Calculated properties

SnBe3S3Se (Pmm2) / DFT (LDA) / atomic volume: 17.7 A^3/atom